Calculated properties

formula & symmetry & case & theory & remark & result & experiment \\
\hline
ScAlO3 & Cm & - & DFT (PBE) & - & density 3.604 g cm⁻³; average distance from each atom to its closest neighbor 1.903 angstrom; unit cell dimension a 11.86 angstrom; length of lattice vector b 3.058 angstrom; unit-cell edge length c 6.372 angstrom; lattice parameter β (conventional cell) 107.0 deg & ScAlO3 (perovskite, Pnma): density 4.28 g/cm³ \\
cubic Nb$_{3}$Ga & Pm$\bar{3}$m, no. 221 & - & DFT (PBEsol) & - & density 8.656 g cm⁻³; average distance from each atom to its closest neighbor 2.870 angstrom; unit cell dimension a 4.058 angstrom; avg. NN distance at the Ga site (12 neighbors) 2.870 angstrom & - \\
tetragonal ScNbO$_{4}$ (scandium orthoniobate) & P$\bar{4}$m2, no. 115 & on the lattice of AlNbO4 & DFT (PBEsol) & - & average distance from each atom to its closest neighbor 1.978 angstrom; avg. NN distance at the Sc site (4 neighbors) 2.014 angstrom & - \\
triclinic TaNbO$_{5}$ & P1, no. 1 & - & MACE-MPA-0+D3(BJ) (machine-learned potential) & - & V/N 13 Å3/atom & - \\
trigonal SnSi$_{2}$CGe$_{2}$ & P3m1, no. 156 & - & DFT (PBEsol) & doubtful: it includes the strain energy of another functional's geometry & heat of formation 0.5 eV per atom & - \\
trigonal MgCdZnO$_{3}$ & P3m1, no. 156 & - & MACE-MPA-0 (machine-learned potential) & - & C$_{44}$ 20.13 GPa; VRH Poisson's ratio 0.379; aggregate compressional wave velocity V$_{P}$ 5.292 km s⁻¹; transverse sound velocity v$_{t}$ of the polycrystalline aggregate 2.334 km s⁻¹; Debye temperature Θ$_{D}$ from the average sound velocity 327.3 K & - \\
trigonal ordered Hf$_{0.5}$Zr$_{0.5}$ & P$\bar{3}$m1, no. 164 & - & r2SCAN meta-GGA & - & DOS near E$_{F}$ (about ±0.2 eV) 0.736 states/eV per atom; Fermi-surface average of v$_{F}$ 3.803 10⁵ m/s & - \\
tetragonal CaLa$_{2}$S$_{4}$ (calcium lanthanum sulphide) & I$\bar{4}$2d, no. 122 & - & DFT (PBEsol) & - & heat of formation -2.3 eV per atom & - \\